Simulation summary

- PtTiO4 (space group Cmmm): HSE magnetic moment per atom 0.00 Bohr magnetons per atom
- CrIn3Al8Sb12 (chromium indium aluminum antimonide) (space group P1): HSE calculated energy gap 0.00 eV
- Eu3Rh intermetallic (space group Pnma): r²SCAN volumetric mass density 7.52 g/cm^3, formation energy with respect to competing phases -3 meV per atom, cohesion energy 3.33 eV atom⁻¹, D(E_F) 0.91 per eV per atom
- Ta16W16Ni intermetallic (space group R-3m), no spin: r²SCAN V/N 16.8 Å³ per atom
- YAlGeO5 (space group Pbam), (121) face: r²SCAN surface energy γ 1.56 J m⁻²
- Cu2ZnSnSe2S2 (space group Fmm2): r²SCAN volumetric mass density 5.18 g/cm^3, formation energy with respect to competing phases 22 meV per atom, cohesion energy 3.44 eV atom⁻¹
- Ta5Al3C (space group P63/mcm): r²SCAN shear modulus G 131 GPa, Young's modulus (Y) 322 GPa
- ZrTi2O (space group Cc): r²SCAN volumetric mass density 5.59 g/cm^3, formation energy with respect to competing phases 85 meV per atom, cohesion energy 5.95 eV atom⁻¹, D(E_F) 0.39 per eV per atom
- alpha-SrAl2O4: r²SCAN ε(0) 8.8
- Y8Sc23TiO48 (yttrium scandium titanium oxide) (space group P2): r²SCAN volumetric mass density 4.22 g/cm^3, formation energy with respect to competing phases 39 meV per atom, cohesion energy 7.14 eV atom⁻¹
- YZr3O (yttrium zirconium oxide) (space group Pm-3m): r²SCAN V/N 19.8 Å³ per atom
- NiGeTeO6 (space group P42nm): r²SCAN maximum local moment m_max 1.65 Bohr magnetons, magnetisation μ_0M 0.00 T, energy gain of the FM state over the most stable alternative spin configuration -11 meV per magnetic atom